First-principles data

formula  symmetry  case  theory  work function [eV]  measured
B1 Co2 Si2 Sm2  C2/m, #12  (001) surface, no spin  r2SCAN meta-GGA  2.79  -
Mn2Cu  Fddd  (011) surface  r2SCAN meta-GGA  4.40  -
Cu3 O4  Fm-3m, #225  (110) surface  r2SCAN meta-GGA  6.17  -
B3 Co3 Ni4  P6₃mc, #186  (10-10) surface  r2SCAN meta-GGA  4.70  -
Ba2 Si7 Sr3  P-62m, #189  (30-32) surface  r2SCAN meta-GGA  2.89  -
MnPd2Zn  Pmma  (210) surface  r2SCAN meta-GGA  4.51  -
Sn1 V3  Pm-3n, #223  (310) surface  r2SCAN meta-GGA  3.99  -
Nb2Fe  I4/mmm  (102) surface  DFT (PBEsol)  3.76  -
B3 Cd1 Hf2  P-3m1, #164  (0001) surface  r2SCAN meta-GGA  4.52  -
Sc2NiCu  P21/m  (210) surface, no spin  r2SCAN meta-GGA  3.62  -
S8 Ta1 Zr3  R-3m, #166  (0001) surface  r2SCAN+rVV10  5.38  -
Ag1 As1 Se1  Pnma, #62  (010) surface  r2SCAN+rVV10  5.21  -
Cr1 N4 Th2  I4/mmm, #139  (114) surface, no spin  DFT (PBEsol)  3.26  -
Be1 Co2  Pnma, #62  (210) surface  r2SCAN meta-GGA  5.02  -
B4 Co1 La1  Pbam, #55  (211) surface  r2SCAN meta-GGA  3.10  -
monoclinic MoO₂  -  (010) surface  r2SCAN meta-GGA  5.46  MoO2 (P21/c): work function 5.9 eV (photoemission spectroscopy)
B1 Ni1 W1  Pnma, #62  (210) surface, no spin  r2SCAN meta-GGA  5.01  -
Ir1 W1  Pnma, #62  (010) surface  r2SCAN meta-GGA  5.04  -
WS2  Pnma  (001) surface  r2SCAN meta-GGA  5.96  WS2 (phase not stated): work function 4.54 eV (effective work function of 2D material layer, surface not stated clean, KPFM)
Ba1 Sn2  P-3m1, #164  (01-11) surface  r2SCAN meta-GGA  3.69  -
Al2 Fe2 Ge1  I4/mmm, #139  (001) surface  r2SCAN meta-GGA  3.34  -
Cr1 Mo3  P4/nmm, #129  (203) surface  r2SCAN meta-GGA  3.84  -
Mn2Ni3Ga  P-3m1  (20-21) surface  r2SCAN meta-GGA  4.60  -
Ag1 Cl12 Cs4 Sb2  P4/mmm, #123  (112) surface  r2SCAN meta-GGA  5.61  -
C1 Mn1 Mo1  P2₁/c, #14  (10-1) surface  DFT (PBEsol)  4.27  -
Co1 Cr1 Er1 Si2  P4/nmm, #129  (103) surface  r2SCAN meta-GGA  4.16  -
Co1 Ir1  P6₃/mmc, #194  (10-11) surface  r2SCAN meta-GGA  5.03  -
YNi2  Fd-3m  (311) surface, no spin  r2SCAN meta-GGA  3.44  -
Ir1 O3  Fd-3m, #227  (100) surface  r2SCAN meta-GGA  6.77  -
Fe1 Ir3  Pm-3m, #221  (221) surface  r2SCAN meta-GGA  4.99  -
Al4 Mn1 Y1  F-43m, #216  (100) surface  r2SCAN meta-GGA  4.15  -
Fe4 Nb4 P4 Ta1  I4/m, #87  (120) surface  r2SCAN meta-GGA  3.92  -